Calculated properties

We ran HISS on a regular Al-O bond near the interface of Al2O3 on In0.5Ga0.5As(110) (1.8 Å into the amorphous Al2O3 from interface 1, the upper (110) face of In0.5Ga0.5As against Al2O3, total charge 0, reaction: Al-O + H2 → Al-H + H-O) (remark: one path at one site in one model; may include a change elsewhere in the stack; not checked against measurements) and found that its energy of the initial state relative to the neutral site alone and H2 in the gas is 0.32 eV, its energy of the transition state relative to the neutral site alone and H2 in the gas is 1.04 eV and its energy of the final state relative to the neutral site alone and H2 in the gas is 0.85 eV.